Calculated properties

| formula | symmetry | theory | formation energy per atom [eV atom⁻¹] |
|---|---|---|---|
| Ga4TeSe2S | P3m1 | SevenNet-l3i5+D3(BJ) (machine-learned potential) | -0.51 |